Simulation summary

Within r2SCAN molecular dynamics, one impact of a neutral 6.8 eV Xe atom on bare Pt(111) surface (incident at 30° from the normal, on a line that passes 1.75 Å from Pt at the top and 1.50 Å from Pt at the top, slab at 0 K, depths below the host's highest atom, negative above it) (remark: one trajectory, not a mean) is found to have a kinetic energy of the substrate at t = 401.5 fs of 1.78 eV.
Within r2SCAN molecular dynamics, one impact of a neutral 8 eV He atom on bare W(100) surface (incident along the normal, on a line that passes 1.45 Å from W at the top and 1.35 Å from W 1.5 Å below the top, slab at 0 K, depths below the host's highest atom, negative above it) (remark: one trajectory, not a mean) is found to have a kinetic energy of the substrate at t = 18.9 fs of 0.06 eV, a kinetic energy of the substrate at t = 24.3 fs of 0.15 eV, a kinetic energy of the substrate at t = 56.8 fs of 1.42 eV, a kinetic energy of the substrate at t = 87.4 fs of 1.04 eV, a kinetic energy of the substrate at t = 102.3 fs of 0.69 eV and a kinetic energy of the substrate at t = 111.4 fs of 0.77 eV.
One impact of a neutral 25 eV Ar atom on HfO<sub>2</sub>(-111) (monoclinic, clean surface) (incident along the normal, aimed at a point 0.1 Å from the middle of the widest gap between the top atoms, on a line that passes 0.30 Å from O 2.0 Å below the top and 1.78 Å from Hf 1.5 Å below the top, slab at 0 K, depths below the host's highest atom, negative above it) was studied in r2SCAN molecular dynamics (remark: one trajectory, not a mean), where its kinetic energy of the substrate at t = 154.3 fs equals 6.45 eV.
Within r2SCAN molecular dynamics, one impact of a neutral 25 eV Ar atom on (100)-oriented Si slab with a 2×1 reconstruction and every dimer atom singly terminated by F (incident along the normal, aimed at a point 0.1 Å from the highest atom, which is F, on a line that passes 0.11 Å from F 1.5 Å above the top and 0.60 Å from Si at the top, slab at 0 K, depths below the host's highest atom, negative above it) (remark: one trajectory, not a mean) is found to have a kinetic energy of the substrate at t = 483.3 fs of 5.96 eV.